Relaxed structures from a DFT study of the etch step (*Ge)SiH2F → *GeH + SiHF(g) (SiHF leaving) on Ge(111), with one H on each top Ge atom

They can include metastable forms, forms that only their symmetry keeps from distorting, and reference structures, such as a clean host or a free molecule. Many lattices were held, and may come from another functional. Learned potentials proposed many of the starting structures, and made any amorphous part.

A slab (1 F, 54 Ge, 19 H and 1 Si atoms), relaxed in r2SCAN+rVV10 with the first 27 atoms held:
75
Lattice="11.9997 0 0 -5.9999 10.3921 0 0 0 25" pbc="T T F"
H 0 0 6
H 4 0 6
H 8 0 6
H -2 3.464 6
H 2 3.464 6
H 6 3.464 6
H -4 6.928 6
H 0 6.928 6
H 4 6.928 6
Ge 0 0 7.541
Ge 4 0 7.541
Ge 8 0 7.541
Ge -2 3.464 7.541
Ge 2 3.464 7.541
Ge 6 3.464 7.541
Ge -4 6.928 7.541
Ge 0 6.928 7.541
Ge 4 6.928 7.541
Ge 0 2.309 8.358
Ge 4 2.309 8.358
Ge 8 2.309 8.358
Ge -2 5.773 8.358
Ge 2 5.773 8.358
Ge 6 5.773 8.358
Ge -4 9.237 8.358
Ge 0 9.237 8.358
Ge 4 9.237 8.358
Ge -0.001 2.31 10.797
Ge 3.998 2.308 10.796
Ge 8 2.31 10.797
Ge -2 5.773 10.797
Ge 1.994 5.771 10.795
Ge 6.003 5.773 10.797
Ge -3.999 9.239 10.796
Ge -0.006 9.241 10.795
Ge 4 9.241 10.796
Ge 1.999 1.154 11.617
Ge 6.001 1.156 11.614
Ge 10.001 1.156 11.619
Ge -0.002 4.617 11.621
Ge 4 4.62 11.607
Ge 8.002 4.618 11.618
Ge -2.001 8.081 11.617
Ge 1.999 8.083 11.6
Ge 6.001 8.082 11.611
Ge 4.002 4.619 14.046
Ge 2.002 8.081 14.038
Ge 2.007 1.155 14.059
Ge 5.999 1.151 14.055
Ge 10.003 1.154 14.064
Ge 0.004 4.617 14.066
Ge 8.005 4.614 14.062
Ge -1.993 8.082 14.06
Ge 6.005 8.082 14.054
Ge 2.007 3.464 14.849
Ge 6.001 3.461 14.838
Ge -3.993 6.925 14.843
Ge 0.009 6.927 14.846
Ge 4.004 6.93 14.836
Ge -5.993 10.391 14.844
Ge -1.996 10.389 14.847
Ge 2.002 10.387 14.838
Ge -1.995 3.461 14.854
H 5.995 3.448 16.389
H -1.997 3.459 16.404
H 2.026 3.453 16.397
H -3.993 6.931 16.395
H 0.02 6.947 16.395
H -5.988 10.379 16.396
H -1.99 10.389 16.398
H 1.991 10.377 16.389
Si 3.963 6.903 17.206
F 2.665 6.068 17.655
H 5.155 6.223 17.771
H 3.837 8.267 17.777

A slab (1 F, 54 Ge, 19 H and 1 Si atoms), relaxed in r2SCAN+rVV10 with the first 27 atoms held:
75
Lattice="11.9997 0 0 -5.9999 10.3921 0 0 0 25" pbc="T T F"
H 0 0 6
H 4 0 6
H 8 0 6
H -2 3.464 6
H 2 3.464 6
H 6 3.464 6
H -4 6.928 6
H 0 6.928 6
H 4 6.928 6
Ge 0 0 7.541
Ge 4 0 7.541
Ge 8 0 7.541
Ge -2 3.464 7.541
Ge 2 3.464 7.541
Ge 6 3.464 7.541
Ge -4 6.928 7.541
Ge 0 6.928 7.541
Ge 4 6.928 7.541
Ge 0 2.309 8.358
Ge 4 2.309 8.358
Ge 8 2.309 8.358
Ge -2 5.773 8.358
Ge 2 5.773 8.358
Ge 6 5.773 8.358
Ge -4 9.237 8.358
Ge 0 9.237 8.358
Ge 4 9.237 8.358
Ge -0.001 2.307 10.797
Ge 4.003 2.309 10.792
Ge 8.002 2.308 10.797
Ge -2.001 5.772 10.795
Ge 1.996 5.775 10.798
Ge 6.004 5.774 10.797
Ge -3.996 9.242 10.793
Ge -0.002 9.24 10.797
Ge 3.997 9.237 10.802
Ge 2.005 1.157 11.61
Ge 6.002 1.156 11.616
Ge 10.002 1.152 11.625
Ge -0.001 4.616 11.613
Ge 4.001 4.62 11.602
Ge 8.003 4.616 11.617
Ge -2 8.081 11.61
Ge 1.997 8.082 11.628
Ge 6.005 8.084 11.611
Ge 2.01 1.157 14.05
Ge 4.003 4.611 14.043
Ge 6.004 1.149 14.058
Ge 10 1.145 14.072
Ge -0.004 4.615 14.055
Ge 8.002 4.611 14.06
Ge -1.999 8.084 14.05
Ge 1.966 8.089 14.085
Ge 6.033 8.099 14.059
Ge 2.002 3.466 14.835
Ge 6.001 3.459 14.844
Ge 10.003 3.456 14.849
Ge -3.987 6.919 14.846
Ge 4.011 6.944 14.774
Ge -1.995 10.389 14.845
Ge 0.017 0.013 14.853
Ge 7.999 0.002 14.872
Ge -0.022 6.914 14.861
H 0.07 0.027 16.4
H 7.966 0.031 16.417
H -1.998 3.459 16.398
H 2.021 3.465 16.385
H 5.988 3.465 16.394
H -3.988 6.927 16.395
H -0.058 6.907 16.404
H -1.99 10.381 16.395
H 4.18 6.504 16.454
H 4.053 8.767 16.615
F 2.203 7.566 17.581
Si 3.834 7.628 17.619

A slab (1 F, 54 Ge, 19 H and 1 Si atoms), relaxed in r2SCAN+rVV10 with the first 27 atoms held:
75
Lattice="11.9997 0 0 -5.9999 10.3921 0 0 0 25" pbc="T T F"
H 0 0 6
H 4 0 6
H 8 0 6
H -2 3.464 6
H 2 3.464 6
H 6 3.464 6
H -4 6.928 6
H 0 6.928 6
H 4 6.928 6
Ge 0 0 7.541
Ge 4 0 7.541
Ge 8 0 7.541
Ge -2 3.464 7.541
Ge 2 3.464 7.541
Ge 6 3.464 7.541
Ge -4 6.928 7.541
Ge 0 6.928 7.541
Ge 4 6.928 7.541
Ge 0 2.309 8.358
Ge 4 2.309 8.358
Ge 8 2.309 8.358
Ge -2 5.773 8.358
Ge 2 5.773 8.358
Ge 6 5.773 8.358
Ge -4 9.237 8.358
Ge 0 9.237 8.358
Ge 4 9.237 8.358
Ge -0.004 2.313 10.797
Ge 3.999 2.312 10.791
Ge 8 2.313 10.797
Ge -2.002 5.777 10.795
Ge 1.996 5.781 10.799
Ge 6 5.776 10.796
Ge -3.999 9.244 10.792
Ge -0.004 9.244 10.797
Ge 3.994 9.241 10.802
Ge 2.001 1.161 11.609
Ge 6 1.161 11.615
Ge 9.999 1.157 11.625
Ge -0.001 4.621 11.614
Ge 3.998 4.622 11.606
Ge 8.001 4.622 11.617
Ge -2.002 8.086 11.611
Ge 1.994 8.087 11.633
Ge 6.001 8.087 11.608
Ge 2.007 1.158 14.048
Ge 3.999 4.611 14.05
Ge 9.997 1.149 14.073
Ge 6.003 1.154 14.057
Ge -0.004 4.618 14.056
Ge 8 4.617 14.06
Ge -2.001 8.086 14.051
Ge 1.963 8.093 14.09
Ge 6.028 8.103 14.055
Ge 4.003 0.001 14.84
Ge -1.998 3.461 14.847
Ge 1.998 3.464 14.84
Ge 6.001 3.463 14.846
Ge -3.991 6.925 14.845
Ge 4.007 6.947 14.772
Ge 0.013 0.015 14.853
Ge 7.997 0.008 14.876
Ge -0.025 6.915 14.865
H 0.066 0.029 16.398
H 7.962 0.04 16.42
H -1.993 3.467 16.397
H 2.01 3.46 16.39
H 5.993 3.471 16.396
H -3.996 6.932 16.395
H -0.062 6.905 16.407
H -1.997 10.389 16.39
H 4.14 6.544 16.457
H 4.072 8.816 16.587
F 2.196 7.676 17.568
Si 3.827 7.698 17.61

A slab (1 F, 54 Ge, 19 H and 1 Si atoms), relaxed in r2SCAN+rVV10 with the first 27 atoms held:
75
Lattice="11.9997 0 0 -5.9999 10.3921 0 0 0 25" pbc="T T F"
H 0 0 6
H 4 0 6
H 8 0 6
H -2 3.464 6
H 2 3.464 6
H 6 3.464 6
H -4 6.928 6
H 0 6.928 6
H 4 6.928 6
Ge 0 0 7.541
Ge 4 0 7.541
Ge 8 0 7.541
Ge -2 3.464 7.541
Ge 2 3.464 7.541
Ge 6 3.464 7.541
Ge -4 6.928 7.541
Ge 0 6.928 7.541
Ge 4 6.928 7.541
Ge 0 2.309 8.358
Ge 4 2.309 8.358
Ge 8 2.309 8.358
Ge -2 5.773 8.358
Ge 2 5.773 8.358
Ge 6 5.773 8.358
Ge -4 9.237 8.358
Ge 0 9.237 8.358
Ge 4 9.237 8.358
Ge 0.005 2.306 10.796
Ge 4.006 2.303 10.796
Ge 8.005 2.308 10.798
Ge -1.997 5.771 10.797
Ge 2.007 5.767 10.798
Ge 6.002 5.767 10.802
Ge -3.993 9.237 10.793
Ge 0.006 9.238 10.791
Ge 4.006 9.236 10.797
Ge 2.005 1.151 11.614
Ge 6.008 1.151 11.617
Ge 10.006 1.152 11.617
Ge 0.005 4.615 11.614
Ge 4.004 4.609 11.63
Ge 8.004 4.616 11.624
Ge -1.99 8.082 11.608
Ge 2.007 8.078 11.604
Ge 6.008 8.08 11.611
Ge -1.989 8.087 14.047
Ge 1.997 8.086 14.045
Ge 2.005 1.152 14.056
Ge 6.004 1.157 14.059
Ge 10.001 1.156 14.061
Ge 0.001 4.614 14.055
Ge 3.996 4.58 14.088
Ge 7.998 4.621 14.072
Ge 6.032 8.096 14.058
Ge 0.004 0.007 14.847
Ge 4.007 0 14.844
Ge -1.998 3.465 14.847
Ge 0.006 6.923 14.838
Ge 4.021 6.921 14.774
Ge 2.004 10.389 14.845
Ge 1.983 3.449 14.866
Ge 6.012 3.455 14.877
Ge -3.975 6.931 14.852
H 4.007 0 16.394
H 1.964 3.422 16.409
H 6.025 3.407 16.421
H -1.989 3.461 16.397
H 0.014 6.932 16.387
H -3.928 6.963 16.398
H -5.99 10.386 16.396
H 2.009 10.372 16.394
H 3.738 7.262 16.459
H 5.661 6.055 16.56
F 3.744 5.026 17.594
Si 4.594 6.419 17.602
